HfO2(-111) (monoclinic, hydroxylated, 2.3 terminal OH nm⁻² + 2.3 bridging OH nm⁻²), surface Hf atom (bonded to 6 O, and to N of the adsorbate; 1.5 Å below the adsorbate-free surface's top heavy atom) beside intact adsorbed NEt3, at a coverage of 0.76/nm² | PBEsol ΔSCF on r2SCAN+rVV10 geometries (remark: its lab check passed, but had no case like this; less sure for a transition metal in a compound) | E_B(Hf 4f7/2) − E_B(substrate Hf 4f7/2) 0.21 eV